Task: estimate the HSE06 result for ordered Sn2.5Si0.5N4 (Pm).
Answer: electron effective mass 0.20 mₑ

Task: estimate the r2SCAN result for SrSnSeS (Cm).
Answer: electron effective mass 0.20 mₑ

Q: What does vdW-DF-C09 give for ordered Cs0.2Rb0.8Br (I4/mmm)?
A: The electron effective mass is 0.37 mₑ.

Task: estimate the r2SCAN result for BeCd2SeTe2 (I-4m2).
Answer: electron effective mass 0.14 mₑ

Q: What does LDA give for a sheet of Zr4S7Se (Cm) (2 layers)?
A: The electron effective mass is 0.43 mₑ.

Task: estimate the r2SCAN result for BeZn4Se3Te2 (Imm2).
Answer: electron effective mass 0.15 mₑ

Task: estimate the r²SCAN+rVV10 result for ordered Sn0.5Si0.5BiTe3 (P31m) (remark: doubtful).
Answer: electron effective mass 0.12 mₑ

Q: What does r²SCAN+D3(BJ) give for an ultrathin sheet of SnPt2O6 (C2/m) (1L) (remark: doubtful)?
A: The electron effective mass is 1.35 mₑ.

Q: What does r2SCAN give for Pb4SnS3Se2 (Imm2) (remark: doubtful)?
A: The electron effective mass is 0.14 mₑ.

Q: What does r2SCAN give for ordered GaP0.2As0.6Sb0.2 (Imm2)?
A: The electron effective mass is 0.06 mₑ.

Q: What does MVS give for a sheet of GeSe (R-3m) (4 layers)?
A: The electron effective mass is 0.28 mₑ.

Task: estimate the HSE06 result for ordered Al0.5Ga0.5BiO4 (Immm).
Answer: electron effective mass 0.18 mₑ

Q: What does r2SCAN give for BaCa3Sb2O (I4mm)?
A: The electron effective mass is 0.22 mₑ.

Task: estimate the r2SCAN result for SrLaAgSe3 (P21/m).
Answer: electron effective mass 0.42 mₑ

Task: estimate the r²SCAN+rVV10 result for PbMn2Cl6 (P-31m) (remark: doubtful).
Answer: electron effective mass 1.23 mₑ

Task: estimate the PBEsol+D3(BJ) result for Sr8Bi3SbO2 (Amm2).
Answer: electron effective mass 0.10 mₑ